{"compound": "F in place of one Si atom 5.1 Å below the Si-terminated PtSi(011) surface", "system": "axes b < a < c", "method": "rev-vdW-DF2", "remark": "this method missed its lab check on pure metals", "formation energy of substitutional F on the Si site relative to HF(g) − 1/2 H2(g) and Si(s) [eV]": 2.41}
{"compound": "polar Pca2₁ phase of Hf0.5Zr0.5O2 with 3.12 cat.% Ca and compensating vacancies on 1.56% of O sites", "system": "(001) film, +2% biaxial strain, Zr16Hf15CaO63 SQS cell, homogeneous polarization switching with polar and spacer layers interchanged", "method": "DFT (PBEsol)", "remark": "the same calculation in r2SCAN+rVV10 missed its lab check; real films switch at far lower fields", "intrinsic coercive field from the maximum slope of the switching path, forward [MV/cm]": 26.5, "Ec (intrinsic, max. path slope, backward) [MV/cm]": 26.7}
{"compound": "Hf0.5Zr0.5O2 (polar orthorhombic, Pca2_1) co-doped with Al on 6.25% and Sc on 6.25% of cation sites, with charge-compensating vacancies on 3.12% of the O sublattice", "system": "stress-free, one Hf14Zr14Al2Sc2O62 SQS, monodomain, 1 = long axis, 3 = polarization direction with fluorite as the nonpolar reference", "method": "DFT (r2SCAN)", "remark": "not checked against measurements; a more distorted form of the stress-free polar phase is lower", "clamped-film piezoelectric coefficient d33,f along c [pm/V]": -5.51}
{"compound": "amorphous SiO2 with 4.1 OH/nm²", "system": "reaction O-H* + AlMe3 → O-AlMe2* + CH4 (AlMe3 = trimethylaluminium) at a full inhibitor layer of bis(dimethylamino)dimethylsilane (bound by SiMe2(NMe2)2 + H* → SiC4H12N* + C2H7N; 2.1 per nm²), less one molecule per cell,, in-plane cell area 1.45 nm², pressure of the gas 10 Pa", "method": "transition-state theory on optB88-vdW//r²SCAN+rVV10", "remark": "not checked against measurements; one patch of a glass that a learned potential made; the reference layer relaxed to a lower form; the slab has a lower form; with estimated vibrations", "Arrhenius activation energy for reaction from the adsorbed state (250 °C) [eV]": 0.67, "log10 of the first-order rate constant for reaction of the adsorbed species, in s⁻¹, at 250 °C": 6.6, "base-10 logarithm of the reverse rate coefficient in s⁻¹ at 250 °C": -4.8, "EA (Arrhenius) for volatile product desorption at 250 °C [eV]": 0.11, "base-10 logarithm of the product desorption rate constant in s⁻¹ at 250 °C": 11.8, "base-10 logarithm of the reactive sticking coefficient, 250 °C": -0.5}